Calculations on CsGe2 (space group P63/mmc, #194) with r²SCAN yield a crystal density of 4.91 g/cm^3, an atomisation energy per atom of 2.96 eV atom⁻¹ and a D(E_F) of 0.34 per eV per atom.
With r2SCAN+U, we obtain for AgPdCrF6 (space group Cm, #8) a crystal density of 5.06 g/cm^3 and a formation energy ΔE_cp relative to the most competing phases of 36 meV atom⁻¹.
Calculations on scheelite-type GdVO4 with r2SCAN+U yield a crystal density of 6.18 g/cm^3 and a formation energy ΔE_cp relative to the most competing phases of 21 meV atom⁻¹. In the lab, GdVO4 (zircon, I41/amd) shows a density of 5.48 g/cm³ (single crystal).
Calculations on Li2MnO2 (space group Immm, #71) with GGA-PBE yield a crystal density of 3.35 g/cm^3 and an atomisation energy per atom of 4.39 eV atom⁻¹.
Calculations on Li2TaSbO6 (space group R3) with r²SCAN yield a crystal density of 6.60 g/cm^3, a formation energy ΔE_cp relative to the most competing phases of 9 meV atom⁻¹ and an atomisation energy per atom of 5.46 eV atom⁻¹.
With r2SCAN+U, we obtain for MgCrF6 (space group R-3, #148) a crystal density of 3.29 g/cm^3 and a formation energy ΔE_cp relative to the most competing phases of -41 meV atom⁻¹.
Calculations on Ta2Os2Si (space group P-3m1, #164) with r²SCAN yield a crystal density of 15.05 g/cm^3, an atomisation energy per atom of 7.68 eV atom⁻¹ and a D(E_F) of 0.24 per eV per atom.
Calculations on Ca3Cu2O4Cl2 (space group I4/mmm, #139) with r2SCAN+rVV10 yield a crystal density of 4.09 g/cm^3, a formation energy ΔE_cp relative to the most competing phases of -6 meV atom⁻¹ and an atomisation energy per atom of 4.92 eV atom⁻¹.
Calculations on PmPd2Cu3 (space group Imm2, #44) with r²SCAN yield a crystal density of 9.46 g/cm^3, a formation energy ΔE_cp relative to the most competing phases of 26 meV atom⁻¹ and a D(E_F) of 0.259 per eV per atom.
Calculations on KVF6 (space group R-3m, #166) with PBE+U yield a crystal density of 2.68 g/cm^3.
Calculations on NH4H2PO2 (space group Cmme, #67) with GGA-PBE yield a crystal density of 1.40 g/cm^3, a formation energy ΔE_cp relative to the most competing phases of 27 meV atom⁻¹ and an atomisation energy per atom of 3.65 eV atom⁻¹. In the lab, it shows a density of 1.634 g/cm³ (298 K).
With r2SCAN+D4, we obtain for Au3AsSe (space group R3m, #160) a crystal density of 11.05 g/cm^3 and a D(E_F) of 0.105 per eV per atom.
With r²SCAN, we obtain for HfVCN (space group P4/nmm, #129) a crystal density of 10.01 g/cm^3, a formation energy ΔE_cp relative to the most competing phases of 77 meV atom⁻¹, an atomisation energy per atom of 7.05 eV atom⁻¹ and a D(E_F) of 0.39 per eV per atom.
Calculations on RaB6 (space group Pm-3m, #221) (spin-paired calculation) with GGA-PBE yield a crystal density of 5.99 g/cm^3 and an atomisation energy per atom of 5.88 eV atom⁻¹.
With r²SCAN, we obtain for BaAg2TiSe4 (space group Cc, #9) a crystal density of 5.03 g/cm^3, a formation energy ΔE_cp relative to the most competing phases of 21 meV atom⁻¹ and an atomisation energy per atom of 3.95 eV atom⁻¹.
With r2SCAN+rVV10, we obtain for CaMg2Mn6P6 (space group P-3m1) a crystal density of 3.71 g/cm^3, a formation energy ΔE_cp relative to the most competing phases of 93 meV atom⁻¹, an atomisation energy per atom of 3.88 eV atom⁻¹ and a D(E_F) of 0.07 per eV per atom.
Calculations on Cs2CdO2 (space group I4/mmm, #139) with r²SCAN yield a crystal density of 4.81 g/cm^3, a formation energy ΔE_cp relative to the most competing phases of 39 meV atom⁻¹ and an atomisation energy per atom of 2.82 eV atom⁻¹.
With r2SCAN+rVV10, we obtain for CuMoCl5 (space group C2/m, #12) a crystal density of 3.66 g/cm^3, a formation energy ΔE_cp relative to the most competing phases of -9 meV atom⁻¹ and an atomisation energy per atom of 3.46 eV atom⁻¹.
Calculations on BaCoS2 (space group P21/m, #11) with r²SCAN yield a crystal density of 4.67 g/cm^3, a formation energy ΔE_cp relative to the most competing phases of 53 meV atom⁻¹ and an atomisation energy per atom of 4.58 eV atom⁻¹.
With r²SCAN, we obtain for Ni2MnAl (space group Fm-3m, #225) a crystal density of 6.97 g/cm^3 and an atomisation energy per atom of 4.51 eV atom⁻¹.
Calculations on Ca2Cd2P2Te (space group R-3m, #166) with r2SCAN+rVV10 yield a crystal density of 4.74 g/cm^3, a formation energy ΔE_cp relative to the most competing phases of 8 meV atom⁻¹ and an atomisation energy per atom of 3.44 eV atom⁻¹.
With r²SCAN, we obtain for Cs2AgCuO2 (space group C2/m, #12) a crystal density of 4.64 g/cm^3, a formation energy ΔE_cp relative to the most competing phases of 16 meV atom⁻¹ and an atomisation energy per atom of 3.26 eV atom⁻¹.
With GGA-PBE, we obtain for Nb4VRh3 (space group P-4m2, #115) a crystal density of 9.42 g/cm^3, a formation energy ΔE_cp relative to the most competing phases of 85 meV atom⁻¹, an atomisation energy per atom of 6.59 eV atom⁻¹ and a D(E_F) of 1.06 per eV per atom.
Calculations on CaThAs2S2 (space group Pm, #6) with GGA-PBE yield a crystal density of 5.87 g/cm^3, a formation energy ΔE_cp relative to the most competing phases of 23 meV atom⁻¹ and an atomisation energy per atom of 4.86 eV atom⁻¹.
With r2SCAN+rVV10, we obtain for CsTlBr4 (space group I41/a, #88) a crystal density of 4.48 g/cm^3, a formation energy ΔE_cp relative to the most competing phases of 35 meV atom⁻¹ and an atomisation energy per atom of 2.60 eV atom⁻¹.
With r²SCAN, we obtain for Li8Zn5Pb3 (space group P-43m, #215) a crystal density of 6.15 g/cm^3, a formation energy ΔE_cp relative to the most competing phases of 10 meV atom⁻¹, an atomisation energy per atom of 2.06 eV atom⁻¹ and a D(E_F) of 0.18 per eV per atom.
Calculations on MoOBr2 (space group Immm) with r2SCAN+U+rVV10 yield a crystal density of 4.98 g/cm^3, a formation energy ΔE_cp relative to the most competing phases of 62 meV atom⁻¹ and a D(E_F) of 0.11 per eV per atom.
With GGA-PBE, we obtain for Cs2FeBr6 (space group Fm-3m) a crystal density of 4.08 g/cm^3, a formation energy ΔE_cp relative to the most competing phases of 65 meV atom⁻¹, an atomisation energy per atom of 2.66 eV atom⁻¹ and a D(E_F) of 0.57 per eV per atom.
Calculations on post-perovskite CaPtO3 with vdW-DF3-opt2 yield a crystal density of 8.22 g/cm^3 and a formation energy ΔE_cp relative to the most competing phases of -25 meV atom⁻¹.
With r2SCAN+rVV10, we obtain for KCuMnSe2 (space group Cccm, #66) a crystal density of 4.71 g/cm^3, a formation energy ΔE_cp relative to the most competing phases of 8 meV atom⁻¹ and an atomisation energy per atom of 3.72 eV atom⁻¹.
With r²SCAN, we obtain for N-phase NaNbO3 a crystal density of 4.55 g/cm^3, a formation energy ΔE_cp relative to the most competing phases of -51 meV atom⁻¹ and an atomisation energy per atom of 5.95 eV atom⁻¹. In the lab, NaNbO3 (orthorhombic, Pbcm) shows a density of 4.55 g/cm³.
Calculations on Mo2Ru6H3 (space group P-3m1) with GGA-PBE yield a crystal density of 11.13 g/cm^3, a formation energy ΔE_cp relative to the most competing phases of -28 meV atom⁻¹, an atomisation energy per atom of 5.52 eV atom⁻¹ and a D(E_F) of 0.41 per eV per atom.